Computed values

Task: estimate the DFT-r2SCAN result for V3Mn2Ni in P4/mmm.
Answer: site moments (Mn) -2.49 μB and site moments (Ni) 0.49 μB

Q: What does DFT-r2SCAN give for Fe₂Ga in Pnma?
A: The electrons per atom (filled shells, Fe 3d) is 6.8, the band centre from the Fermi level (filled shells, Fe 3d) is -2.77 eV, the electrons per atom (filled shells, Ga 4s) is 1.2, the band centre from the Fermi level (filled shells, Ga 4s) is -7.59 eV, the electrons per atom (filled shells, Ga 4p) is 2.7 and the band centre from the Fermi level (filled shells, Ga 4p) is -4.08 eV.

Q: What does r2SCAN+rVV10 give for Y6PtGe2Se3 in C2/m?
A: The electrons per atom (filled shells, Ge 4p) is 3.3, the band centre from the Fermi level (filled shells, Ge 4p) is -1.65 eV, the electrons per atom (filled shells, Se 4p) is 4.7 and the band centre from the Fermi level (filled shells, Se 4p) is -4.32 eV.

Task: estimate the DFT-r2SCAN result for BaSr₄Nb₅O₁₅ in P4/mmm.
Answer: absorption of a small sphere in water (400 to 700 nm) 13 μm²/μm³ and absorption of a small sphere in water (700 to 1350 nm) 52 μm²/μm³

Q: What does DFT-r2SCAN give for Mg₂ZrNb₃N₆ in C2/m?
A: The plasma frequency is 3.47 eV, the rms Fermi velocity is 4.05 ×10⁵ m/s, the resistivity times mean free path is 18.2 ×10⁻¹⁶ Ω m², the lowest plasma frequency is 2.47 eV, the highest plasma frequency is 4.27 eV and the resistivity times mean free path along best axis is 12.8 ×10⁻¹⁶ Ω m².

Q: What does r2SCAN+rVV10 give for La₂Au₂Bi in P4/mbm?
A: The resistivity times mean free path along worst axis is 25.5 ×10⁻¹⁶ Ω m².

Q: What does DFT-r2SCAN give for Li₃Ag₂Ge₃ in Pn3̄m?
A: The nearest neighbours (Li–Ag) is 2.76 Å, the nearest neighbours (Li–Ge) is 2.76 Å and the nearest neighbours (Li–Li) is 2.76 Å.

Q: What does DFT-r2SCAN give for CuHfSn2S5 in Cmc21?
A: The calculated band gap with spin-orbit coupling is 0.00 eV.